Simulation summary

Compound & Symmetry & Method & Remark & Result \\
\hline
YInS$_3$ & Ama2 & r²SCAN and r²SCAN+rVV10 & signs depend on the cell's orientation & electronic contribution to the Pockels coefficient r$_{33}$ 1.68 pm/V; electronic contribution to the Pockels coefficient r$_{23}$ -0.60 pm/V; electronic contribution to the Pockels coefficient r$_{51}$ -1.61 pm/V; electronic contribution to the Pockels coefficient r$_{13}$ -1.63 pm/V; electronic contribution to the Pockels coefficient r$_{42}$ -0.46 pm/V \\
In3AsS3 & Cm & r²SCAN and r²SCAN+rVV10 & signs depend on the cell's orientation & electronic contribution to the Pockels coefficient r$_{42}$ 2.37 pm/V; electronic contribution to the Pockels coefficient r$_{11}$ -3.59 pm/V; electronic contribution to the Pockels coefficient r$_{23}$ 2.15 pm/V; electronic contribution to the Pockels coefficient r$_{62}$ -0.73 pm/V; electronic contribution to the Pockels coefficient r$_{53}$ 1.68 pm/V; electronic contribution to the Pockels coefficient r$_{51}$ -1.51 pm/V \\
HgBeS2 & Pna21 & DFT-r2SCAN & signs depend on the cell's orientation & electronic contribution to the Pockels coefficient r$_{33}$ 3.40 pm/V; electronic contribution to the Pockels coefficient r$_{23}$ -1.56 pm/V; electronic contribution to the Pockels coefficient r$_{42}$ -1.57 pm/V; electronic contribution to the Pockels coefficient r$_{51}$ -0.87 pm/V; electronic contribution to the Pockels coefficient r$_{13}$ -0.95 pm/V \\
YScIn$_2$O$_6$ & R3 & DFT-r2SCAN & signs depend on the cell's orientation & electronic contribution to the Pockels coefficient r$_{33}$ 0.14 pm/V; electronic contribution to the Pockels coefficient r$_{11}$ -0.18 pm/V; electronic contribution to the Pockels coefficient r$_{22}$ 0.21 pm/V; electronic contribution to the Pockels coefficient r$_{51}$ -0.19 pm/V; electronic contribution to the Pockels coefficient r$_{41}$ 0.00 pm/V; electronic contribution to the Pockels coefficient r$_{13}$ -0.18 pm/V \\
AgZnGaS$_3$ & Cm & DFT-r2SCAN & signs depend on the cell's orientation & electronic contribution to the Pockels coefficient r$_{11}$ 2.57 pm/V; electronic contribution to the Pockels coefficient r$_{33}$ -2.08 pm/V; electronic contribution to the Pockels coefficient r$_{31}$ -1.36 pm/V; electronic contribution to the Pockels coefficient r$_{53}$ -1.37 pm/V; electronic contribution to the Pockels coefficient r$_{51}$ -0.90 pm/V; electronic contribution to the Pockels coefficient r$_{13}$ -0.93 pm/V \\
lanthanum yttrium oxide & C2 & DFT-r2SCAN & signs depend on the cell's orientation & electronic contribution to the Pockels coefficient r$_{32}$ -0.07 pm/V; electronic contribution to the Pockels coefficient r$_{22}$ -0.05 pm/V; electronic contribution to the Pockels coefficient r$_{61}$ 0.17 pm/V; electronic contribution to the Pockels coefficient r$_{12}$ 0.17 pm/V; electronic contribution to the Pockels coefficient r$_{43}$ -0.07 pm/V; electronic contribution to the Pockels coefficient r$_{41}$ 0.00 pm/V \\
27R-silicon carbide & - & DFT-r2SCAN & signs depend on the cell's orientation & electronic contribution to the Pockels coefficient r$_{51}$ 0.52 pm/V; electronic contribution to the Pockels coefficient r$_{13}$ 0.54 pm/V; electronic contribution to the Pockels coefficient r$_{33}$ -0.82 pm/V; electronic contribution to the Pockels coefficient r$_{22}$ -0.08 pm/V \\
Bi2ScInO6 & R3 & DFT-r2SCAN & signs depend on the cell's orientation & electronic contribution to the Pockels coefficient r$_{33}$ 0.85 pm/V; electronic contribution to the Pockels coefficient r$_{13}$ 0.85 pm/V; electronic contribution to the Pockels coefficient r$_{51}$ 0.91 pm/V; electronic contribution to the Pockels coefficient r$_{22}$ 0.12 pm/V; electronic contribution to the Pockels coefficient r$_{11}$ -0.10 pm/V; electronic contribution to the Pockels coefficient r$_{41}$ 0.00 pm/V \\
TeSe3O & P1 & r²SCAN and r²SCAN+rVV10 & signs depend on the cell's orientation & electronic contribution to the Pockels coefficient r$_{11}$ 7.53 pm/V; electronic contribution to the Pockels coefficient r$_{32}$ 1.79 pm/V; electronic contribution to the Pockels coefficient r$_{42}$ -0.48 pm/V; electronic contribution to the Pockels coefficient r$_{22}$ 0.06 pm/V; electronic contribution to the Pockels coefficient r$_{43}$ 2.14 pm/V; electronic contribution to the Pockels coefficient r$_{62}$ 0.14 pm/V \\
W2MoS6 & P3m1 & r²SCAN and r²SCAN+rVV10 & signs depend on the cell's orientation & electronic contribution to the Pockels coefficient r$_{51}$ 0.05 pm/V; electronic contribution to the Pockels coefficient r$_{22}$ 0.00 pm/V; electronic contribution to the Pockels coefficient r$_{33}$ -0.01 pm/V; electronic contribution to the Pockels coefficient r$_{13}$ 0.02 pm/V \\
Bi$_2$Se$_2$S & R3m & r²SCAN and r²SCAN+rVV10 & signs depend on the cell's orientation & electronic contribution to the Pockels coefficient r$_{33}$ -1.52 pm/V; electronic contribution to the Pockels coefficient r$_{51}$ -1.47 pm/V; electronic contribution to the Pockels coefficient r$_{13}$ -0.88 pm/V; electronic contribution to the Pockels coefficient r$_{22}$ -1.46 pm/V \\
ordered Cd$_{0.2}$Zn$_{0.8}$Se & I$\bar{4}$m2 & DFT-r2SCAN & signs depend on the cell's orientation & electronic contribution to the Pockels coefficient r$_{51}$ 2.46 pm/V; electronic contribution to the Pockels coefficient r$_{13}$ 2.48 pm/V \\
α-silicon nitride & - & DFT-r2SCAN & signs depend on the cell's orientation & electronic contribution to the Pockels coefficient r$_{51}$ 0.11 pm/V; electronic contribution to the Pockels coefficient r$_{13}$ 0.11 pm/V; electronic contribution to the Pockels coefficient r$_{33}$ -0.11 pm/V; electronic contribution to the Pockels coefficient r$_{11}$ -0.08 pm/V \\
Bi3InSe6 & R3m & r²SCAN and r²SCAN+rVV10 & signs depend on the cell's orientation & electronic contribution to the Pockels coefficient r$_{33}$ -0.62 pm/V; electronic contribution to the Pockels coefficient r$_{22}$ 0.11 pm/V; electronic contribution to the Pockels coefficient r$_{51}$ -0.26 pm/V; electronic contribution to the Pockels coefficient r$_{13}$ -0.17 pm/V \\
ordered InTe$_{0.5}$S$_{2.5}$ & P1 & r²SCAN and r²SCAN+rVV10 & signs depend on the cell's orientation & electronic contribution to the Pockels coefficient r$_{13}$ 1.52 pm/V; electronic contribution to the Pockels coefficient r$_{31}$ 1.33 pm/V; electronic contribution to the Pockels coefficient r$_{53}$ 1.48 pm/V; electronic contribution to the Pockels coefficient r$_{33}$ -0.77 pm/V; electronic contribution to the Pockels coefficient r$_{11}$ 1.14 pm/V; electronic contribution to the Pockels coefficient r$_{23}$ 1.02 pm/V \\
half-Heusler VCoSn & - & DFT-r2SCAN & signs depend on the cell's orientation & electronic contribution to the Pockels coefficient r$_{41}$ -1.13 pm/V \\